Computed values

When a (110)-oriented surface of Ca4Mg (No. 114) (14.9 Å film) is calculated with HSE06 (remark: doubtful: it includes the strain energy of another functional's geometry), the surface formation energy is 0.43 J/m^2.

We ran HSE06 on the (11-20) surface of YZr3C2S2 (P3m1) (3.4 Å film) (remark: doubtful: it includes the strain energy of another functional's geometry) and found that its surface formation energy is 1.62 J/m^2.

We ran r2SCAN+SOC on a (010)-oriented surface of La8Al2Ge (No. 12) (7.8 Å film) (remark: doubtful: it includes the strain energy of another functional's geometry) and found that its surface formation energy is 0.84 J/m^2.

When the (100) surface of VNi3 (Pmmn) (6.1 Å film) is calculated with r2SCAN+rVV10, the surface formation energy is 2.76 J/m^2.

We ran r2SCAN+D3(BJ)-ATM on a (100)-oriented surface of Hf2PdCu2 (No. 127) (10.2 Å film) and found that its surface formation energy is 2.23 J/m^2.

We ran PBEsol on a (11-20)-oriented surface of BaSrBiAt (No. 160) (5.0 Å film) and found that its surface formation energy is 0.43 J/m^2.

When a (001)-oriented surface of KAlS2 (No. 15) (10.1 Å film) is calculated with r2SCAN, the surface formation energy is 0.57 J/m^2.

When a (001)-oriented surface of Ba3Si2As4 (No. 15) (12.9 Å film) is calculated with HISS+SOC (remark: doubtful: it includes the strain energy of another functional's geometry), the surface formation energy is 0.38 J/m^2.

We ran r2SCAN+rVV10 on a (001)-oriented surface of alpha-PbCl2-type MnF2 (13.7 Å film) (remark: not the ground state; doubtful: the cells may differ in a second way, such as a distortion that only some of them made, so their differences needn't come from the stated change) and found that its surface formation energy is 0.79 J/m^2.

When a (110)-oriented surface of HfAu5Zn4 (No. 123) (8.8 Å film) is calculated with PBEsol, the surface formation energy is 1.15 J/m^2.

We ran r2SCAN on a (001)-oriented surface of NbNi4 (No. 74) (12.2 Å film) and found that its surface formation energy is 2.46 J/m^2.

We ran PET-OMAD-S (machine-learned potential) on the (100) surface of LaRh2P2 (I4/mmm) (8.3 Å film) and found that its surface formation energy is 1.29 J/m^2.

We ran r2SCAN+rVV10 on a (001)-oriented surface of Fe2IrRh6 (No. 12) (6.4 Å film) (remark: doubtful: it includes the strain energy of another functional's geometry) and found that its surface formation energy is 2.60 J/m^2.

We ran r2SCAN on a (11-20)-oriented surface of LuScO2 (No. 166) (6.9 Å film) and found that its surface formation energy is 1.17 J/m^2.

When the (100) surface of LaPdMnGe2 (I-4m2) (8.5 Å film) is calculated with HISS (remark: doubtful: it includes the strain energy of another functional's geometry), the surface formation energy is 1.58 J/m^2.

When a (11-20)-oriented surface of SrAu6Si (No. 166) (10.1 Å film) is calculated with PBEsol, the surface formation energy is 1.03 J/m^2.